Crystal & Symmetry & Method & Result \\
\hline
Mn3Zn7 & C2/m & r2SCAN with spin–orbit coupling & spin contribution to the magnetization 0.88 T \\
LaRh3SnB & Cmcm, no. 63 & r2SCAN meta-GGA & electric field gradient (EFG) V_zz at lanthanum nuclei 6.52 ×10²¹ V/m²; η of the EFG at La 0.02; La NQCC (absolute value) 32.5 MHz; highest nuclear quadrupole resonance frequency of lanthanum 6.96 MHz; electric field gradient (EFG) V_zz at tin nuclei -17.2 ×10²¹ V/m²; η of the EFG at Sn 0.08 \\
SrCoPaO5 & C2/c, no. 15 & r2SCAN+U & modulus of the Co atomic spin moment with SO coupling 2.85 μB \\
Ta2IrAu & P4/mmm, no. 123 & r2SCAN meta-GGA & resistivity–mean free path product along the worst axis 15.5 ×10⁻¹⁶ Ω m² \\